Computed values

A surface Ga atom (bonded to 3 O, and to C of the adsorbate; 0.1 Å above the adsorbate-free surface's top heavy atom; one of 2 alike) beside reacted AlEt3 (split into C4H10Al (on Ga and O) and C2H5 (on Ga)) on beta-Ga2O3 (010) (clean surface) (coverage = 0.73/nm2) was studied in r2SCAN on r2SCAN+rVV10 geometries (remark: the surface is metastable, as it has a lower form; other products may be lower), where its ground-state Bader charge of Ga equals 1.67 e, its net Bader charge of the core-ionized gallium atom, core-hole charge included equals 2.02 e and its initial-state ΔBE(Ga 2p3/2) range across like atoms (max − min) equals 0.10 eV.
Within DFT-r2SCAN, Ga on As's site next to S on As's site in zinc-blende GaAs (F-43m) (charge -1) is found to have a partial charge q from Bader analysis of one Ga atom 4.2 Å away from the defect center, the higher in signed value of 2 types there of 0.76 e, an As Bader charge averaged over 5 atoms located 5.3 Å from the center of the defect of -0.67 e, an As Bader charge averaged over 2 atoms located 5.4 Å from the center of the defect of -0.67 e and a Bader atomic charge at a single As site (distance to defect centre: 6.0 Å) of -0.67 e.